Simulation summary

crystal & case & functional & remark & excess activation energy of vacancy-mediated hopping over Nb's own (hop barrier difference less vacancy binding) [eV] \\
\hline
W atom occupying an Nb site in amorphous Ni60Nb40 & average over sites & PBEsol on r2SCAN geometries & the same calculation in r2SCAN missed its lab check; a learned potential made the glass; only 2 sites gave a value; sites were chosen for an easy hop of the host's atom & 0.55 \\